Crystal; System; Method; Remark; ¹⁷O quadrupolar coupling constant C_Q [MHz]; EFG tensor asymmetry
a-InGaZnO4 at a low density of 5.24 g/cm³; "O atom (bonded to 1 In and 3 Zn; to 1 In and 2 Zn without the defect; 3.68 Å from the defect) at interstitial H (charge +1; as a hydroxyl; nearest metals Zn at 2.6 Å, Zn at 2.6 Å, In at 2.8 Å, In at 2.9 Å and Ga at 3.2 Å)"; r2SCAN; "such values missed their lab check; a learned potential made the glass"; 2.43; 0.89